Task: estimate the rev-vdW-DF2 result for FeVN2Cl2 (P-6m2) (+2% uniaxial strain along [1-100]).
Answer: magnetic moment per atom 0.75 μB per atom

Task: estimate the GGA-PBEsol result for KCrAs2S7 (C2) (+2.4% biaxial strain in the (001) plane).
Answer: magnetic moment per atom 0.27 μB per atom

Task: estimate the r²SCAN result for CrSe4V (Imma, orthorhombic) (at 2 GPa).
Answer: magnetic moment per atom 0.57 μB per atom

Task: estimate the GGA-PBEsol result for Cu3O5Zn2 (R-3m, rhombohedral).
Answer: magnetic moment per atom 0.04 μB per atom

Task: estimate the GGA-PBE result for Co4Ga11Zn (P2/m, monoclinic).
Answer: magnetic moment per atom 0.00 μB per atom

Task: estimate the GGA-PBE result for Ba3FeN3 (P63/m, hexagonal).
Answer: magnetic moment per atom 0.00 μB per atom

Task: estimate the GGA-PBE result for YMnBi2 (I4/mmm) (+4.5% biaxial strain in the (100) plane).
Answer: magnetic moment per atom 1.01 μB per atom

Task: estimate the rev-vdW-DF2 result for FeNbSe4 (P-6m2, hexagonal).
Answer: magnetic moment per atom 0.25 μB per atom